DFT results

AgCrSeTe (R3m) (under 4 GPa pressure) was studied in RPBE, where its mean atomic volume equals 24.7 Å³ per atom.
A sheet of GeS was studied in PBE, where its average in-plane Young's modulus Y_2D equals 18.01 N/m.
Within PBE, Hf4C3N (R-3m) (under biaxial strain of -2.4% in the (11-20) plane) is found to have a near-Fermi-level density of states (DOS, window half-width ≈ 0.2 eV) of 0.139 states/eV per atom.
In2GaP2Sb (P3m1) was studied in PBEsol, where its unit-cell parameter a equals 4.205 Å, its unit-cell edge length c equals 20.71 Å, its calculated density equals 5.060 g/cm³, its mean nearest-neighbour (NN) spacing equals 2.499 Å, its minimum distance from P to its nearest neighbors equals 2.356 Å and its distance from phosphorus to the furthest atom in its first coordination sphere equals 2.567 Å.
Within PBEsol, hexagonal La2O3 (P-3m1) (under biaxial strain of +2.25% in the (0001) plane) is found to have a strain energy of 10.80 meV/atom and an average in-plane stress (σ_xx + σ_yy)/2 (tensile > 0) of 4.787 GPa.
Within optB88-vdW, GeSi4C5 (P3m1) is found to have an effective mass of electrons of 0.34 m_0.
Ba2LaSbO6 (R-3) was studied in PBE (remark: doubtful), where its effective mass of electrons equals 0.66 m_0.
LiBeAs (P4/nmm) ((110) in-plane biaxial strain of +2.25%, no out-of-plane cell relaxation) was studied in GW (G₀W₀@PBE), where its calculated band gap E_g equals 1.80 eV.